Simulation summary

Q: What does an independent-particle absorption spectrum (r2SCAN+rVV10, shifted to HSE06's gap) give for AgScP2S6 (P-31c, no. 163)?
A: The IPA birefringence Δn(0) in the static limit is 0.270, the spread of the absorption onset energy E_onset between polarisations is 0.01 eV, the index of refraction n(λ → ∞) at the independent-particle level is 2.49, the electronic contribution to the relative permittivity at the independent-particle level is 6.21 and the theoretical energy of the absorption threshold above the fundamental gap is 0.04 eV.

Task: estimate the r2SCAN with independent particles and HSE06's gap, at long wavelengths result for ZnSnO2 (P2_1/c, no. 14).
Answer: IPA birefringence Δn(0) in the static limit 0.043 and index of refraction n(λ → ∞) at the independent-particle level 2.11

Q: What does r2SCAN with independent particles and G0W0's gap, at long wavelengths give for Mg6NbO8 (Cmmm, no. 65)?
A: The IPA birefringence Δn(0) in the static limit is 0.225 and the index of refraction n(λ → ∞) at the independent-particle level is 1.84.

Q: What does an independent-particle absorption spectrum (r2SCAN+rVV10, shifted to HSE06's gap) give for CsSbP2S6 (P3, no. 143)?
A: The IPA birefringence Δn(0) in the static limit is 0.253, the spread of the absorption onset energy E_onset between polarisations is 0.00 eV, the index of refraction n(λ → ∞) at the independent-particle level is 2.36, the electronic contribution to the relative permittivity at the independent-particle level is 5.55 and the theoretical energy of the absorption threshold above the fundamental gap is 0.45 eV.

Q: What does r2SCAN+rVV10 with independent particles and HSE06's gap, at long wavelengths give for InS (R-3m, no. 166)?
A: The IPA birefringence Δn(0) in the static limit is 0.152 and the index of refraction n(λ → ∞) at the independent-particle level is 2.55.

Task: estimate the r2SCAN with independent particles and HSE06's gap, at long wavelengths result for CaZr2O5 (P2_1/c, no. 14).
Answer: IPA birefringence Δn(0) in the static limit 0.031 and index of refraction n(λ → ∞) at the independent-particle level 2.11

Task: estimate the r2SCAN+U with independent particles and r2SCAN+U's gap, at long wavelengths result for MnTcO3 (Pnma, no. 62).
Answer: IPA birefringence Δn(0) in the static limit 0.360 and index of refraction n(λ → ∞) at the independent-particle level 2.88

Q: What does r2SCAN+U+rVV10 with independent particles and r2SCAN+U+rVV10's gap, at long wavelengths give for LuCuO3 (Pnma)?
A: The IPA birefringence Δn(0) in the static limit is 0.193 and the index of refraction n(λ → ∞) at the independent-particle level is 3.32.

Q: What does r2SCAN with independent particles and HSE06's gap, at long wavelengths give for AgUS3 (R-3, no. 148)?
A: The IPA birefringence Δn(0) in the static limit is 0.170 and the index of refraction n(λ → ∞) at the independent-particle level is 2.86.

In the lab, BAs (F-43m) shows a refractive index of 3.29 (zincblende, 298 K).
Task: estimate the an independent-particle absorption spectrum (r2SCAN, shifted to HSE06's gap) result for cubic BAs.
Answer: IPA birefringence Δn(0) in the static limit 0.000, spread of the absorption onset energy E_onset between polarisations 0.00 eV, index of refraction n(λ → ∞) at the independent-particle level 2.90, electronic contribution to the relative permittivity at the independent-particle level 8.40 and theoretical energy of the absorption threshold above the fundamental gap 2.36 eV

Q: What does r2SCAN+U with independent particles and r2SCAN+U's gap, at long wavelengths give for BaCuO2 (P3121)?
A: The IPA birefringence Δn(0) in the static limit is 0.194 and the index of refraction n(λ → ∞) at the independent-particle level is 2.49.

Experiment gives TiO2 (phase not stated) a refractive index of 2.7 (at 632 nm, 298 K). Experiment gives TiO2 (rutile, P42/mnm) a size of the birefringence of 0.287 (mean value).
Q: What does r2SCAN with independent particles and HSE06's gap, at long wavelengths give for TiO2 (Pbcn, no. 60)?
A: The IPA birefringence Δn(0) in the static limit is 0.094 and the index of refraction n(λ → ∞) at the independent-particle level is 2.43.

Task: estimate the r2SCAN+rVV10 with independent particles and HSE06's gap, at long wavelengths result for Na3Cu3SeS2 (Pmmn, no. 59).
Answer: IPA birefringence Δn(0) in the static limit 0.027 and index of refraction n(λ → ∞) at the independent-particle level 2.47

Task: estimate the an independent-particle absorption spectrum (r2SCAN, shifted to HSE06's gap) result for La3RhO7 (Cmcm, no. 63).
Answer: IPA birefringence Δn(0) in the static limit 0.127, spread of the absorption onset energy E_onset between polarisations 0.03 eV, index of refraction n(λ → ∞) at the independent-particle level 2.67, electronic contribution to the relative permittivity at the independent-particle level 7.15, photovoltaic efficiency limit for an absorber thickness of 50 nm 14.6 % and theoretical energy of the absorption threshold above the fundamental gap 0.26 eV

Task: estimate the r2SCAN with independent particles and HSE06's gap, at long wavelengths result for Li6Zn2In4Ga8Se12S5 (P-3m1, no. 164).
Answer: IPA birefringence Δn(0) in the static limit 0.023 and index of refraction n(λ → ∞) at the independent-particle level 2.57

Task: estimate the r2SCAN+U with independent particles and r2SCAN+U's gap, at long wavelengths result for WMo2O6 (Pbcn, no. 60).
Answer: IPA birefringence Δn(0) in the static limit 0.046 and index of refraction n(λ → ∞) at the independent-particle level 2.64

Q: What does r2SCAN+U with independent particles and r2SCAN+U's gap, at long wavelengths give for KCuFe(PO4)2 (P2_1/c, no. 14)?
A: The IPA birefringence Δn(0) in the static limit is 0.134 and the index of refraction n(λ → ∞) at the independent-particle level is 1.88.

Q: What does r2SCAN with independent particles and HSE06's gap, at long wavelengths give for ZnAs2 (P2_1/c, no. 14)?
A: The IPA birefringence Δn(0) in the static limit is 0.242 and the index of refraction n(λ → ∞) at the independent-particle level is 3.28.

Task: estimate the an independent-particle absorption spectrum (r2SCAN+rVV10, shifted to HSE06's gap) result for CsScP2Se6 (P2_13, no. 198).
Answer: IPA birefringence Δn(0) in the static limit 0.000, spread of the absorption onset energy E_onset between polarisations 0.00 eV, index of refraction n(λ → ∞) at the independent-particle level 2.45, electronic contribution to the relative permittivity at the independent-particle level 6.02 and theoretical energy of the absorption threshold above the fundamental gap 0.47 eV

Q: What does r2SCAN+U with independent particles and r2SCAN+U's gap, at long wavelengths give for SrLaNbVO6 (Pc, no. 7)?
A: The IPA birefringence Δn(0) in the static limit is 0.063 and the index of refraction n(λ → ∞) at the independent-particle level is 2.74.

When AlSb (F-43m) is measured, the refractive index is 3.4 (zincblende, 300 K) and the electronic permittivity is 10.2 (cubic).
Task: estimate the an independent-particle absorption spectrum (r2SCAN, shifted to HSE06's gap) result for AlSb.
Answer: IPA birefringence Δn(0) in the static limit 0.000, spread of the absorption onset energy E_onset between polarisations 0.00 eV, index of refraction n(λ → ∞) at the independent-particle level 3.12, electronic contribution to the relative permittivity at the independent-particle level 9.76 and theoretical energy of the absorption threshold above the fundamental gap 0.98 eV